DFT results

* Sc4InN5 (Immm): PBE distance from Sc to its farthest first-shell neighbor 2.286 Å
* Mg2ZnS3 (P3m1): HSE06 calculated VBM–CBM gap 3.7 eV
* YScInN3 (P3m1): vdW-DF2 lowest optical phonon frequency at Γ (imaginary shown as negative) 85.51 cm^-1
* Pb2ZnTe3 (I4/mmm): PET-MAD-S 1.6 (machine-learned potential) volume per atom 32 A^3/atom